Within HSE06-D3//r2SCAN+rVV10, SiI4 on clean α-Al2O3(0001) (coverage 0.73 per nm², reacted: split into SiI3 (on Al and O) and I (on Al), 1 I-Si bond opened) (remark: not checked against measurements; other products may be lower) is found to have an E_ads for reactive adsorption from the gas phase (negative if exothermic) of -3.29 eV.

Within rev-vdW-DF2, the CH3CH2OH adsorbate on Mo(110) (remark: this method missed its lab check) is found to have a chemisorption or physisorption energy (negative if bound) of -0.92 eV and a ΔEf (vs. CH4(g), H2O(g), H2(g)) of 0.74 eV.

Cl⁺ fragment ion production via e⁻ + WClBr2 → WBr2 + Cl⁺ + 2e⁻ in the gas phase was studied in CCSD(T)//ωB97X-D3(BJ) (remark: not checked against measurements), where its thermochemical threshold at 0 K equals 17.26 eV.

a monolayer of MoSe2 atop a polar Ga2Se3 monolayer isostructural with α-In2Se3 (commensurate 2×2/√3×√3 heterobilayer, twist angle 30°, strain applied to the polar layer, whose dipole points at MoSe2 on its 4-fold coordinated face) was studied in optB86b-vdW (remark: not checked against measurements), where its calculated bandgap equals 1.06 eV.

the gas-phase ligand exchange GeCl4 + AlI3 → GeCl3I + AlClI2 was studied in transition-state theory with Eckart tunneling on PBE0-D3(BJ)//ωB97X-D3(BJ) (remark: not checked against measurements), where its decadic logarithm of the reaction rate constant in cm³ per molecule per second at 100 °C in the high-pressure limit equals -18.9, its decadic logarithm of the reaction rate constant in cm³ per molecule per second at 200 °C in the high-pressure limit equals -18.1, its decadic logarithm of the reaction rate constant in cm³ per molecule per second at 300 °C in the high-pressure limit equals -17.6 and its decadic logarithm of the reaction rate constant in cm³ per molecule per second at 400 °C in the high-pressure limit equals -17.2.

Within rev-vdW-DF2, atomic Ru adsorbed on Ru/Si-terminated CsCl-type RuSi(110) (remark: this method missed its lab check) is found to have an E_form relative to bulk Ru of 1.86 eV.

Within LDA, polar orthorhombic (Pca21) HfO2 with Mg on 6.25% of the cation sites and compensating vacancies on 3.12% of the O sites ((001) film at 0% biaxial strain, one quasi-random Hf30Mg2O62 cell) (remark: not checked against measurements) is found to have a mean static dielectric constant at fixed strain of 21.1, an out-of-plane static dielectric constant at fixed strain of 22.5, a mean electronic dielectric constant of 5.00, a static dielectric tensor component ε11 at fixed strain, with 1 along the long axis a of 18.6, a low-frequency dielectric constant along [010], clamped cell of 22.2 and a static dielectric tensor component ε33 at fixed strain, with 3 along the polar axis c of 22.5.

A surface Ga atom (bonded to 3 N, and to N of the adsorbate; 1.8 Å below the adsorbate-free surface's top heavy atom) beside the adsorbed product of the step NH2* + aniline → NHPh* + NH3 on GaN(10-10), with one NH2 on each top Ga and one H on each top N (coverage 1.01 per nm²) was studied in r2SCAN ΔSCF on r2SCAN+rVV10 geometries (remark: its lab check passed, but had no case like this; the product may have lower forms), where its Ga 2p3/2 CLS relative to the substrate component equals 0.11 eV, its initial-state term of ΔEB(Ga 2p3/2) relative to the substrate line equals -0.02 eV and its final-state term of ΔEB(Ga 2p3/2) relative to the substrate peak equals 0.13 eV.